amorphous gallium zinc oxide with an atomic Ga:Zn ratio of 2:1, O atom (bonded to 2 Ga and 1 Zn; 2.47 Å from the defect) at interstitial H (charge -1; as H on metal; nearest metals Ga at 1.6 Å, Zn at 2.1 Å, Ga at 2.3 Å, Ga at 2.9 Å and Ga at 3.1 Å)
functional: r²SCAN
remark: such values missed their lab check; a learned potential made the glass; usually not the lowest form at this charge; includes a lasting rearrangement of the glass
¹⁷O quadrupolar coupling constant C_Q: 5.42 MHz
η (EFG): 0.12

aqueous cleavage of the Ge-Si bond of Ge(OH)-Si at a corner of a ten-atom cage cut from silicon and capped with H, as on a (111) face, with Si elsewhere (a cluster model of SiGe) by F⁻, explicit solvation by 3 extra waters, 1 molar etchant, direct channel, not via an adduct
functional: ωB97M-V/SMD//B3LYP-D4
remark: this method missed its lab check
Gibbs free energy of the reactant complex relative to the separated reactants at 25 °C: 25.9 kJ/mol
activation free energy with respect to the isolated reactants at 25 °C (Ge–Si scission with Ge–F formation and H transfer): 148.3 kJ/mol
free energy of the product complex with respect to the isolated reactants at 25 °C: 31.1 kJ/mol

AuAl2 (space group No. 225), unsupported 2.9-nm-thick nanosheet with (100) faces, made, 19 atomic layers, Al-terminated on both sides, T = 300 K, transport along [001]
functional: r²SCAN
remark: not checked against measurements
width-normalised Sharvin conductance GSh/W: 28.1 G₀/nm
area-specific ballistic conductance G_bal/A: 0.750 ×10¹⁵ S/m²
ballistic G/A as a fraction of the bulk value: 1.02
electrical conductivity normalized to the bulk value for the same constant relaxation time: 0.866

gas-phase ligand-exchange reaction WCl6 + GeH4 → WHCl5 + GeH3Cl
functional: transition-state theory with Eckart tunneling on PBE0-D3(BJ)//ωB97X-D3(BJ)
remark: not checked against measurements; part of the path wasn't followed, so the barrier may be higher
log10(k∞/cm³ molecule⁻¹ s⁻¹) at 100 °C: -26.7
log10(k∞/cm³ molecule⁻¹ s⁻¹) at 200 °C: -23.7
log10(k∞/cm³ molecule⁻¹ s⁻¹) at 300 °C: -21.7
log10(k∞/cm³ molecule⁻¹ s⁻¹) at 400 °C: -20.2

p(2×1)-O/W(110) (0.5 ML, threefold hollow), surface W atom (bonded to 2 O and 10 W, and to N of the adsorbate; 1.1 Å below the adsorbate-free surface's top heavy atom) beside the adsorbed product of the step SiMe3(NMe2) → SiMe3* + NMe2*, surface concentration Γ = 0.88 nm⁻²
functional: r2SCAN+rVV10
remark: the product may have lower forms
W-O bond length (min): 2.05 Å
largest bond length d(W–O): 2.12 Å
length of the shortest tungsten–tungsten bond: 2.62 Å
W-W bond length (max): 3.23 Å
surface–adsorbate W–N bond length: 2.23 Å

clean NiAl(110), ordered monolayer of the phosphonic acid C7H9O3P (R-PO(OH)2 → RPO3H* + ½ H2, R = benzyl), 3.46 molecules/nm², 2 per cell
functional: optB88-vdW on rev-vdW-DF2 geometries
remark: not checked against measurements
reaction energy per molecule relative to the uncoated surface and gas-phase molecules (negative = favorable): -3.03 eV

β-Si3N4(0001) surface terminated with 6.0 OH and 6.0 NH per nm², band of the bend of NH bonded to two Si (the higher in wavenumber of 2 such; 2 modes per cell) at the reacting site before the step O-H* + HfCl4 → O-HfCl3* + HCl, A_cell = 1.5 nm²
functional: r2SCAN+rVV10
remark: not checked against measurements
per-cell infrared absorption intensity for light polarized normal to the surface: 32 km/mol

otherwise H-terminated 4H-SiC(0001), reaction PH3(g) → PH2* + H* (dissociative adsorption) at two neighbouring top atoms (bare Si and bare Si), lateral cell area of 0.98 nm²
functional: r2SCAN+rVV10
remark: not checked against measurements; its electronic state is in doubt
adsorption energy prior to reaction, negative for binding: -1.01 eV
reaction energy with the separated reactants as the zero of energy, to the product: -3.25 eV